## gaseous InMe2(SH), name: dimethyl(sulfanyl)indium
binary-encounter-Bethe (BEB) theory on G0W0 levels//ωB97X-D3(BJ) results
remark: this method missed its lab check
maximum total electron-impact ionization cross section: 15.4 Å²

## F2 Mg1 [P42/mnm], rutile structure, shear on the (010) plane in the [001] direction, remaining stresses relaxed to zero
DFT (PBEsol) results
remark: the same calculation in r2SCAN missed its lab check
ideal shear strength (first maximum of the true stress): 12.7 GPa

## periclase (MgO), F-Sc pair (F_O–Sc_Mg), charge +1, spin 1/2, about C2v symmetry, nucleus: Mg with 6 O at 2.10 to 2.13 Å, 2.97 Å from the atom with the most spin, mean of 2 alike
PBEsol on HSE06 geometries results
remark: the isotropic part lacks core polarization
A_iso(²⁵Mg): -3.04 MHz
b(²⁵Mg) = (A∥ − a)/2: -0.15 MHz

## hydroxylated (-111)-oriented monoclinic ZrO2 surface with 4.5 × 10¹⁴ bridging OH/cm², band of the bend of OH bonded to Hf and two Zr (the higher in wavenumber of 2 such; one mode per cell) at the reacting site after the step O-H* + O-HfCl3* → (O)2HfCl2* + HCl (earlier: HfCl4 binds at O-H and loses Cl as HCl), slab model with a cell area of 1.3 nm²
DFT (PBEsol) results
remark: not checked against measurements; the product may have lower forms; rough, from few k-points
per-cell infrared absorption intensity summed over x and y in the surface plane: 240 km/mol

## one adsorbed titanium atom at a step with a triangular microfacet (B type) on the (111) surface of copper
transition-state theory on r²SCAN+rVV10 results
remark: this method missed its lab check on barriers
hop frequency per pathway along the bottom of the step at 25 °C: 2.1e+08 s⁻¹
hop frequency per pathway along the bottom of the step at 100 °C: 1.4e+09 s⁻¹
hop frequency per pathway along the bottom of the step at 250 °C: 1.3e+10 s⁻¹
hop frequency per pathway along the bottom of the step at 400 °C: 4.2e+10 s⁻¹

## beta-Ga2O3 [C2/m], Al on Ga's site next to Li on Ga's site, charge +1, spin 3/2, on the Ga site with 4 O at a mean 1.84 Å and the Ga site with 6 O at a mean 2.00 Å, about C1 symmetry, nucleus: Li with 4 O at 1.82 to 1.94 Å, part of the defect, 1.94 Å from the atom with the most spin
r²SCAN on HSE06 geometries results
remark: the ground state is unsure
isotropic hyperfine constant a(⁷Li): -3.13 MHz
anisotropic ⁷Li hyperfine constant b (A∥ = a + 2b): -0.57 MHz
CQ(⁷Li): 0.17 MHz
atomic spin population (Voronoi partitioning): -0.011 electrons

## monoclinic HfO2 [P21/c], Sr-vacancy pair (Sr_Hf–V_O), O site, CN = 3 (Hf), d_avg = 2.08 Å, M = 0 μB (q = +2), 1 μB (q = +1), metastable at q = +1
DFT (r2SCAN) results
remark: one charge is never the lowest (negative U); the host also self-traps holes; such values missed their lab check
photoluminescence linewidth at 0 K for recombination of a valence-band hole with the defect in charge state +1: 0.50 eV

## interstitial H near the interface of pseudomorphic Al0.25Ga0.75As on GaAs(001), 0.1 Å into the GaAs from interface 1, bonded to 1 As + 1 Ga at charge +1, bonded to 1 Ga at charge -1
hybrid DFT (HSE06) results
remark: one site in one model
net spin polarization N↑ − N↓ in charge state -1: 0.00 Bohr magnetons
length of the shortest bond formed by the H atom, with Ga, charge state -1: 1.667 Å
q_IAO(H), charge state -1: -0.19 e

## 2×1-reconstructed (100) face of silicon with one hydrogen atom chemisorbed on every dimer atom, gain peak (mostly the antisymmetric deformation of CH3 bonded to C) in the infrared difference spectrum (after less before, reacting groups only, field normal to the surface, 20 cm-1 line width) of the step Si-H* + Ru(EtCp)(dmpd) → Si-Ru(EtCp)* + Hdmpd (dmpd = 2,4-dimethylpentadienyl), slab model with a cell area of 1.2 nm²
r²SCAN+rVV10 results
remark: the product may have lower forms
wave number (harmonic): 1483 cm-1

## N1 Ta2 [P-31m], interstitial P atom (P_i), ground-state site, P displaces host N from its site, 6-fold Ta coordination, ejected N off the lattice, P supplied by PH3, H2 released
RPBE on rescaled r²SCAN geometries results
remark: not checked against measurements; the lowest interstitial has a host atom off its site, which may take a high barrier to reach; in the undisturbed crystal it would dissolve less, bind to vacancies more strongly and perhaps move faster
heat of solution without zero-point correction: 2.48 eV
solution energy E_sol with r²SCAN ZPE: 2.34 eV

## vacant O site in amorphous In–Ga oxide (In:Ga = 1:2)
HISS results
remark: a learned potential made the glass; not checked against measurements; in r2SCAN it would probably ionise first at most sites; a larger cell would probably lower r2SCAN's barrier at most sites
standard deviation among sites of the lowest single-hop migration barrier of the vacancy, charge state 0: 0.72 eV

## Al1 Rh1 [Pm-3m], vacancy-assisted Fe migration, substitutional on the Al site, paired with V_Al
PBEsol on r²SCAN geometries results
remark: not checked against measurements; activation energies built on it missed their lab check
Em (3D): 2.67 eV
highest saddle-point energy for solute jumps, relative to the most stable solute–vacancy pair: 2.67 eV

## cubic BAs [F-43m], interstitial Cl, in the lowest form on its migration path
DFT (r2SCAN) results
remark: not checked against measurements
lowest principal value of the elastic dipole tensor for q = -1, EF = E_VBM (positive = expansive): 8.5 eV
intermediate principal value of the force dipole tensor (elastic dipole, positive for dilation of the crystal) in the -1 charge state, EF at the valence band top: 8.9 eV
highest principal component of the elastic dipole tensor, P_max (charge state -1, Fermi level at the valence band maximum, positive for expansion of the host): 45.9 eV

## Co [P63/mmc], hydrostatic tensile loading
DFT (PBEsol) results
remark: past the first instability in PBEsol
d_min(Co–Co) at peak stress (neighbor pairs of the unstrained lattice): 2.79 Å
longest Co–Co bond length at peak stress (bonds as defined in the unstrained crystal): 2.80 Å

## clean W(110), surface W atom (bonded to H and 10 W, and to C of the adsorbate; level with the adsorbate-free surface's top heavy atom; one of 2 alike) beside intact adsorbed MgCp2, coverage = 0.88/nm2
PBEsol ΔSCF on r²SCAN+rVV10 geometries results
remark: its lab check passed, but had no case like this; partly dissociated, with a bond stretched by over 18%
W 4f7/2 binding energy (referenced to the Fermi level, calibrated to one measured line): 31.11 eV
W 4f7/2 CLS relative to the substrate component: -0.28 eV

## freestanding anatase-phase (I41/amd) TiO2 nanosheet with (101) faces and 6 cation layers, 1 Ce_Ti in a bare 2×1 cell of 39 Å², dopants in the first cation layer
r²SCAN on r²SCAN+rVV10 geometries results
remark: not checked against measurements
solution energy (taking up fluorite CeO2 and giving off rutile TiO2): 1.062 eV per Ce
change in vacuum-level offset upon doping (face nearer the dopants minus far face): -1.47 eV

## ferroelectric SrBi2Ta2O9, Mn dopant on a Sr site (Mn_Sr)
hybrid DFT (HSE06) results
remark: less sure for a partly filled d or f shell; a charge may not be stable; the host's gap is unsure; this method missed its lab check
charge-state transition level (+3/+2) referenced to the VBM: 0.47 eV
charge-state transition level (+3/+2) under the CBM: 3.29 eV
charge-state transition level (+2/+1) referenced to the VBM: 0.66 eV
charge-state transition level (+2/+1) under the CBM: 3.10 eV

## bond scission in Rh(CH2CHCH2)(CO)2* to give Rh(CO)2* and CH2CHCH2* on Rh(211) with a pre-existing NH adlayer of density 7.5 nm⁻², periodic surface cell of 1.07 square nanometres
RPBE//rev-vdW-DF2 results
remark: the layer rearranges into a higher form than its reference, and a lower one may exist; the clean surface's value is doubtful
ΔΔE_TS (covered − clean, each vs. gas phase): 2.75 eV

## ordered Hf0.5Zr0.5O2 [Cmmm], interstitial Ar atom (Ar_i)
DFT (r2SCAN) results
QTAIM charge of the Ar atom with the defect in the 0 charge state: -0.04 e

## N vacancy near the pseudomorphic Al0.25Ga0.75N/GaN(0001) interface, 4.2 Å into the GaN from interface 1, the Ga face, (0001), of GaN against Al0.25Ga0.75N, total charge +2, reaction: H in the N vacancy → the vacancy + H on a nearby anion
HISS + transition-state theory with a kT/h prefactor results
remark: one path at one site in one model; the products have a lower arrangement; not checked against measurements
log10 of the ZPE-corrected reverse rate constant in s⁻¹ at 125 °C: 2.4
log10 of the ZPE-corrected reverse rate constant in s⁻¹ at 400 °C: 6.9

## amorphous In-Ga-Zn oxide (In:Ga:Zn = 3:1:2), O atom (bonded to 3 In and 1 Ga; 3.87 Å from the defect) at an O vacancy holding one H (charge +1; as H on metal; the missing O was bonded to 1 In and 2 Zn; nearest metals Zn at 1.9 Å, Zn at 2.0 Å, In at 2.1 Å, In at 3.3 Å and Ga at 3.4 Å)
LAK on r²SCAN geometries results
remark: such values missed their lab check; a learned potential made the glass
C_Q(¹⁷O): -2.41 MHz

## α-quartz SiO2 [P3221], B on Si's site next to interstitial Na, in its lowest form at each charge
DFT (r2SCAN) results
remark: not checked against measurements
V_rel (q = 0): 0.6 Å³
dE_f/dε for biaxial strain in the (001) plane, tension positive, q = 0: -36 meV/%
strain derivative of the defect formation energy for uniaxial stress along [100] (tensile strain positive), charge state 0, minimum over defect orientations: -42 meV/%
strain derivative of the defect formation energy for uniaxial stress along [100] (tensile strain positive), charge state 0, maximum over defect orientations: 32 meV/%

## trisilylamine adsorbed on fluorinated rutile TiO2(110), with 5.2 terminal F and 5.2 bridging F per nm², coverage 0.87 per nm², reacted: split into Si3NH7F2 (with F2 from the surface, unbound) and H2 (unbound), 2 Si-H bonds opened and 1 H-H bond formed
RPBE-D3//r²SCAN+rVV10 results
remark: not checked against measurements; electrons probably enter the slab's conduction band, so it's sensitive to the cell and method; depends on the slab's thickness; the surface is metastable, as it has a lower form; other products may be lower
ΔE_ads, reactive, from the gas phase (exothermic < 0): -2.99 eV

## amorphous In-Zn oxide (In:Zn = 5:1), O atom (bonded to 3 In; 3.12 Å from the defect) at an O vacancy (charge +2; the missing O was bonded to 3 In; nearest metals In at 2.3 Å, In at 2.4 Å, In at 2.4 Å, In at 3.2 Å and In at 3.5 Å)
DFT (r2SCAN) results
remark: such values missed their lab check; a learned potential made the glass
C_Q(¹⁷O): 6.15 MHz
quadrupolar asymmetry parameter ηQ: 0.63

## Ge dangling bond with two Ge and one O back bonds near the Ge(001)/Al2O3 interface, 0.9 Å into the Ge from interface 1, the upper (001) face of Ge against Al2O3, total charge -1, reaction: Ge-H + H in a bond of the channel → bare Ge + H2
HISS results
remark: one path at one site in one model; the reactants have a lower arrangement; not checked against measurements
energy of the initial state relative to the neutral dangling bond alone, H2 in the gas and an electron at the conduction edge of Ge: 0.41 eV

## c-BN, C-vacancy pair (C_B–V_B), charge 0, spin 1, about Cs symmetry, nucleus: B with 4 N at 1.52 to 1.59 Å, 1.52 Å from the atom with the most spin, mean of 2 alike
hybrid DFT (HSE06) results
remark: in a test radical the isotropic part was over 25% off the all-electron value
isotropic ¹¹B hyperfine coupling constant: -7.36 MHz
A_dip(¹¹B) (A∥ = A_iso + 2A_dip): 1.42 MHz

## gaseous CuCp(C2H4), name: (cyclopentadienyl)(ethylene)copper
CCSD(T)//ωB97X-D3(BJ) results
remark: not checked against measurements
vertical ionisation energy (VIE): 7.61 eV
first adiabatic ionization energy: 7.47 eV

## SiH2I2 adsorbed on silicon-terminated RhSi(011) with the MnP structure (lattice axes b < a < c) and a precoverage of 8.8 Cl per nm², periodic surface cell of 1.58 square nanometres
r²SCAN+rVV10//rev-vdW-DF2 results
remark: the same calculation in rev-vdW-DF2 missed its lab check on clean surfaces
energy of adsorption (negative = exothermic): -0.76 eV

## amorphous In-Zn oxide (In:Zn = 1:5), Zn atom (bonded to 4 O; 2.41 Å from the defect) at an O vacancy (charge +2; the missing O was bonded to 4 Zn; nearest metals Zn at 2.1 Å, Zn at 2.4 Å, Zn at 2.5 Å, Zn at 3.1 Å and Zn at 3.2 Å)
LAK on r²SCAN geometries results
remark: such values missed their lab check; a learned potential made the glass; includes a lasting rearrangement of the glass
⁶⁷Zn quadrupole coupling constant (C_Q): 41.6 MHz

## amorphous In-Ga-O with In:Ga = 3:1, 13 O atoms (those within 4 Å of the defect) at an O vacancy (charge 0; the missing O was bonded to 4 In; nearest metals In at 1.5 Å, In at 2.2 Å, In at 2.2 Å, In at 2.5 Å and In at 3.7 Å)
DFT (r2SCAN) results
remark: not checked against measurements; a learned potential made the glass
mean O 1s ΔBE (initial state, same atoms, defective minus defect-free): 0.14 eV

## Cu2Al3 [P-3m1], free-standing 0.5 nm thick (0001) film, 5 atomic layers, both faces Al-terminated and cut 0.95 Å above the next Cu layer
DFT (r2SCAN) results
remark: not checked against measurements
excess energy with respect to bulk at 0 K: 0.477 eV atom⁻¹
surface excess energy based on nominal area at 0 K: 1.31 J/m2

## Ir(CH2CHCH2)3* dissociation to Ir(CH2CHCH2)2(CH2CCH2)* + H* on CH2CHCH2/Ir(111) with 1.9 CH2CHCH2 species/nm², periodic surface cell of 1.61 square nanometres
r²SCAN+rVV10//rev-vdW-DF2 results
remark: the same calculation in rev-vdW-DF2 missed its lab check on clean surfaces' barriers; any barrier to entering the layer is left out
Ea,app (from the gas-phase reactant): -1.10 eV